crystal & space group & case & method & remark & result \\
\hline
GaN & - & Sr at the Ga position, -1 charge state, 1 × 10²⁰ defects per cm³, excluding phonon scattering by free carriers & PBEsol (partly with r2SCAN force constants) + T-matrix and Boltzmann transport & the same calculation in r2SCAN missed its lab check on dopants that give free carriers; the defect's scattering is probably a little low; from a small supercell, whose images affect the defect strongly & κ$_{lat}$ perpendicular to c at room temperature 96.9 W/mK; c-axis lattice thermal conductivity κ$_{L}$ at room temperature 93.0 W/mK \\
GaInZnO$_{4}$ & R3m, No. 160 & Se at the O position, ordered structure, O site coordinated by 1 Ga and 3 Zn, neutral charge state, defect concentration 1×10²⁰ cm⁻³, directionally averaged & PBEsol (partly with r2SCAN force constants) + T-matrix and Boltzmann transport & the same calculation in r2SCAN missed its lab check; the real, disordered material conducts heat much less well & 300 K lattice thermal conductivity with phonon MFPs boundary-limited to 20 nm 4.65 W/mK; 300 K lattice thermal conductivity with phonon MFPs boundary-limited to 100 nm 7.51 W/mK; 300 K lattice thermal conductivity with phonon MFPs boundary-limited to 1000 nm 12.3 W/mK \\
3C-SiC & F-43m & interstitial Cu, charge +1, no free-carrier scattering, 1e20 defects/cm³ & PBEsol (partly with r2SCAN force constants) + T-matrix and Boltzmann transport & the same calculation in r2SCAN missed its lab check on dopants that give free carriers; the defect's scattering is probably a little low; may not be converged in the phonon mesh & 300 K lattice thermal conductivity with phonon MFPs boundary-limited to 20 nm 29.7 W/mK; 300 K lattice thermal conductivity with phonon MFPs boundary-limited to 100 nm 64.6 W/mK; 300 K lattice thermal conductivity with phonon MFPs boundary-limited to 1000 nm 105 W/mK \\
AlN & - & O at the N position, q = +1, without phonon-carrier scattering, orientational average & r2SCAN + T-matrix and Boltzmann transport & this method missed its lab check on dopants that give free carriers; the defect's scattering is probably a little low & phonon thermal conductivity at room temperature and a defect density of 1 × 10¹⁷ cm⁻³ 344 W/mK; k$_{L}$ (300 K, defect conc. 1e18 cm⁻³) 344 W/mK; phonon contribution to the thermal conductivity at room temperature with 1 × 10¹⁹ defects per cm³ 338 W/mK; phonon thermal conductivity at room temperature and a defect density of 1 × 10²⁰ cm⁻³ 298 W/mK; 300 K lattice thermal conductivity at a defect density of 1E21 cm-3 186 W/mK \\
alpha-Al2O3 & R-3c & C on O's site, charge -2, no free-carrier scattering, 1e20 defects/cm³, averaged over directions & r2SCAN + T-matrix and Boltzmann transport & this method missed its lab check on dopants that give free carriers; the change in the bonds probably reaches beyond the atoms calculated & lattice thermal conductivity at room temperature with defect scattering from the mass difference only 39.4 W/mK \\
corundum-type Ga$_{2}$O$_{3}$ & - & Al at the Ga position, neutral charge state, isotropic average & HSE06 (partly with r2SCAN force constants) + T-matrix and Boltzmann transport & the same calculation in r2SCAN missed its lab check & phonon thermal conductivity at room temperature and a defect density of 1 × 10¹⁷ cm⁻³ 14.7 W/mK; k$_{L}$ (300 K, defect conc. 1e18 cm⁻³) 14.7 W/mK; phonon contribution to the thermal conductivity at room temperature with 1 × 10¹⁹ defects per cm³ 14.7 W/mK; phonon thermal conductivity at room temperature and a defect density of 1 × 10²⁰ cm⁻³ 14.3 W/mK; 300 K lattice thermal conductivity at a defect density of 1E21 cm-3 12.3 W/mK \\